[HSE] Bi2Pd in Pa-3, cubic, neutral V(Bi), 24-atom supercell, Bi-rich conditions (remark: doubtful: it includes the strain energy of another functional's geometry): formation energy = 1.60 eV
[WC] Hf2Nb2VC5 in R-3m, neutral Hf vacancy, 40-atom cell, from the pure elements (remark: doubtful: it includes the strain energy of another functional's geometry): formation energy = 8.05 eV
[HSE] MgZr9In2 in P4/mmm, tetragonal, neutral H(i), 24 atoms per supercell, pure elements as reference (remark: doubtful: it includes the strain energy of another functional's geometry): formation energy = -1.01 eV
[GGA-PBEsol] Co2Pd3Ni3 in Cm, neutral Pd vacancy (next to 2 Co, 6 Ni and 4 Pd), 24-atom cell, from the pure elements: formation energy = 1.67 eV
[HSE] Ti3VGeSi7 in P2, monoclinic, neutral Vac(Ti) (next to 2 Ge, 8 Si and 4 Ti), 36 atoms per supercell, pure elements as reference (remark: doubtful: it includes the strain energy of another functional's geometry): formation energy = 4.22 eV
[r²SCAN+D3(BJ)] Pt3TeS2Se3 in P3m1, trigonal, neutral Pt(Se) (site 2 of 3), 36 atoms per supercell, pure elements as reference: formation energy = 1.16 eV
[PET-OMat-S (machine-learned potential)] Mg3Y3PdGa2 in P31m, trigonal, neutral Mg(Ga), 27 atoms per supercell, pure elements as reference: formation energy = 1.66 eV
[r²SCAN] InGa5As5Sb in Pm, monoclinic, neutral V(Ga) (site 5 of 5), 24 atoms per supercell, pure elements as reference (remark: doubtful): formation energy = 2.52 eV
[BEEF-vdW] FeCl4 (iron tetrachloride) in Cmmm, orthorhombic, neutral Fe(Cl) (1-fold site), 30-atom supercell, Cl-rich conditions (remark: doubtful: it includes the strain energy of another functional's geometry): formation energy = 1.95 eV
[GGA-PBEsol] Sc4AsSb2Bi in P2/m, monoclinic, neutral V(Sb) (site 2 of 2), 32 atoms per supercell, pure elements as reference: formation energy = 2.88 eV
[r²SCAN] LaPd2O4 in I41/a, tetragonal, neutral O(i), 28 atoms per supercell, pure elements as reference: formation energy = 1.69 eV
[r²SCAN] NbMn8Ru3 in P3m1, neutral Nb-on-Mn antisite (site 1 of 4), 36-atom cell, from the pure elements: formation energy = 0.86 eV
[r²SCAN] CdZn5S4Se2 in Pm, monoclinic, neutral V(Zn) (site 3 of 5), 24 atoms per supercell, pure elements as reference: formation energy = 4.24 eV
[SevenNet-l3i5 (machine-learned potential)] Sb3O4Cl in P2/c, monoclinic, neutral V(Cl), 32 atoms per supercell, pure elements as reference: formation energy = 1.97 eV
[SOGGA] SrBi2Al2O7 in R32, rhombohedral, neutral V(Bi), 48 atoms per supercell, pure elements as reference (remark: doubtful: it includes the strain energy of another functional's geometry): formation energy = 7.91 eV
[SevenNet-l3i5 (machine-learned potential)] MnFe2CoNi8 in P4/mmm, tetragonal, neutral V(Ni) (site 1 of 3), 48 atoms per supercell, pure elements as reference: formation energy = 1.15 eV